DFT results

With transition-state theory on rev-vdW-DF2//r²SCAN+rVV10, we obtain for the etch step (*O)SiF3 + CH3F(g) → *OCH3 + SiF4(g) (CH3F breaking the last Si-O back bond; once the site has reacted with 2 HF) on amorphous SiO<sub>2</sub> surface with a coverage of 4.1 OH/nm² (initial coordination shell of the reacting Si: 3 F at 1.56, 1.57 and 1.57 Å plus 1 O at 1.60 Å, scissile bond 1.60 Å, supercell area 1.45 nm²) (remark: r2SCAN+rVV10 missed its lab check on barriers; one patch of a glass that a learned potential made; one site of one small amorphous model; the surface is metastable, as it has a lower form) a log10 of the rate of crossing the barrier in s⁻¹ (from the gas at 1 Torr, per free site, 25 °C) of -28.1, a log10 of the rate of crossing the barrier in s⁻¹ (from the gas at 1 Torr, per free site, 250 °C) of -15.4, a log10 of the rate of crossing the barrier in s⁻¹ (from the gas at 1 Torr, per free site, 600 °C) of -8.3, a log10 of the rate constant of crossing the barrier in s⁻¹ (from the adsorbed state, 25 °C) of -23.1, a log10 of the rate constant of crossing the barrier in s⁻¹ (from the adsorbed state, 250 °C) of -8.4 and a log10 of the rate constant of crossing the barrier in s⁻¹ (from the adsorbed state, 600 °C) of -0.5. Calculations on the reaction BH3(g) + Cl* → BH2* + HCl(g) (exchange with a surface group; the two bonds swap partners) at a surface Si atom on Si(001)-(2×1):Cl (in-plane supercell area of 2.36 nm²) with transition-state theory on r²SCAN+rVV10 (remark: not checked against measurements) yield a log10 of the rate of crossing the barrier in s⁻¹ (from the gas at 1 Torr, per free site, 400 °C) of -9.0, a log10 of the rate of crossing the barrier in s⁻¹ (from the gas at 1 Torr, per free site, 600 °C) of -6.2, a log10 of the rate of crossing the barrier in s⁻¹ (from the gas at 1 Torr, per free site, 800 °C) of -4.4 and a log10 of the rate of crossing the barrier in s⁻¹ (from the gas at 1 Torr, per free site, 1000 °C) of -3.2. With transition-state theory on HSE06-D3(BJ)//r²SCAN+rVV10, we obtain for the etch step (*Ge)2(*SiH)GeF + HF(g) → (*Ge)2GeF2 + *SiH2 (HF breaking the Ge-Si dimer bond) on Si<sub>0.5</sub>Ge<sub>0.5</sub>(100) (2×1) reconstruction with one H on each atom of the dimers (surface area of 1.22 nm² per cell) (remark: r2SCAN+rVV10 missed its lab check on barriers; one random arrangement of the alloy) a log10 of the rate of crossing the barrier in s⁻¹ (from the gas at 1 Torr, per free site, 25 °C) of -16.3, a log10 of the rate of crossing the barrier in s⁻¹ (from the gas at 1 Torr, per free site, 250 °C) of -7.9, a log10 of the rate of crossing the barrier in s⁻¹ (from the gas at 1 Torr, per free site, 600 °C) of -3.4, a log10 of the rate constant of crossing the barrier in s⁻¹ (from the adsorbed state, 25 °C) of -12.8, a log10 of the rate constant of crossing the barrier in s⁻¹ (from the adsorbed state, 250 °C) of -1.8 and a log10 of the rate constant of crossing the barrier in s⁻¹ (from the adsorbed state, 600 °C) of 4.0. Calculations on the etch step (*Ge)3GeBr + HBr(g) → (*Ge)2GeBr2 + *GeH (HBr breaking the Ge-Ge back bond) on Ge(111) surface with each topmost Ge atom bonded to one Br atom (simulation cell of 1.25 nm²) with transition-state theory on HSE06-D3(BJ)//r²SCAN+rVV10 (remark: r2SCAN+rVV10 missed its lab check on barriers) yield a log10 of the rate of crossing the barrier in s⁻¹ (from the gas at 1 Torr, per free site, 25 °C) of -50.2, a log10 of the rate of crossing the barrier in s⁻¹ (from the gas at 1 Torr, per free site, 250 °C) of -27.6, a log10 of the rate of crossing the barrier in s⁻¹ (from the gas at 1 Torr, per free site, 600 °C) of -15.4, a log10 of the rate constant of crossing the barrier in s⁻¹ (from the adsorbed state, 25 °C) of -44.7 and a log10 of the rate constant of crossing the barrier in s⁻¹ (from the adsorbed state, 250 °C) of -20.8. Calculations on the etch step (*N)2Si(OH)2 + HCOOH(g) → (*N)Si(OCHO)(OH)2 + *NH (HCOOH breaking the Si-N back bond; once the site has reacted with 1 H2O; the site also has a dative bond to *NH2) on β-Si<sub>3</sub>N<sub>4</sub>(0001) surface with 6.0 NH<sub>2</sub> and 6.0 NH groups per nm² (surface area of 1.50 nm² per cell) with transition-state theory on HSE06-D3(BJ)//r²SCAN+rVV10 (remark: r2SCAN+rVV10 missed its lab check on barriers) yield a log10 of the rate of crossing the barrier in s⁻¹ (from the gas at 1 Torr, per free site, 250 °C) of -22.2, a log10 of the rate of crossing the barrier in s⁻¹ (from the gas at 1 Torr, per free site, 600 °C) of -13.0, a log10 of the rate constant of crossing the barrier in s⁻¹ (from the adsorbed state, 25 °C) of -39.6, a log10 of the rate constant of crossing the barrier in s⁻¹ (from the adsorbed state, 250 °C) of -17.6 and a log10 of the rate constant of crossing the barrier in s⁻¹ (from the adsorbed state, 600 °C) of -5.9.